Simulation summary

DFT-LDA gives TiPtRhZn (space group #119) a N(E) within ~0.2 eV of E_F of 0.351 states/eV per atom and a mean magnitude of the group velocity on the Fermi surface of 5.735 10⁵ m/s.
HSE06 hybrid DFT gives Ba2LaFeO6 (space group #225) (remark: not the ground state; without LO-TO splitting) a maximum zone-center phonon frequency (no LO-TO splitting) of 702 1/cm.
r2SCAN meta-GGA predicts that copper niobate (space group #2) (remark: not the ground state) has an incompressibility of 110 GPa.
r²SCANh predicts that Ba2Zn2AsSbF2 (space group #99) has an average volume per atom of 22.8 Å³ per atom.